DFT results

| Compound | Symmetry | Functional | Lowest zone-centre optic mode frequency (negative when imaginary) [cm^-1] |
|---|---|---|---|
| ZrNbPt12Sb2 | I4/mmm | DFT-PBEsol | 51.52 |